DFT results

Formula & Space group & System & Functional & Remark & Result \\
\hline
Ni5Al3 & Cmmm & nickel self-interstitial, with the a axis shorter than b & DFT (r2SCAN) & not checked against measurements & migration volume (along c) 0.7 Å³; Vineyard attempt frequency (along c) 4.5 THz; magnitude of the saddle's imaginary frequency (along c) 3.0 THz \\
Re2Al & I4/mmm & rhenium vacancy defect & DFT (r2SCAN) & not checked against measurements; the path's top is no true saddle, so the barrier is a little low & migration volume (in the basal plane) 3.4 Å³ \\
ZrSi & Cmcm & Zr-Si divacancy & DFT (r2SCAN) & not checked against measurements & migration volume (along c) -3.8 Å³; Vineyard attempt frequency (along c) 130 THz; magnitude of the saddle's imaginary frequency (along c) 2.3 THz \\
Ni2Si & Pnma & Ni vacancy & DFT (r2SCAN) & not checked against measurements & migration volume (along a) 5.4 Å³; Vineyard attempt frequency (along a) 0.98 THz; magnitude of the saddle's imaginary frequency (along a) 3.6 THz \\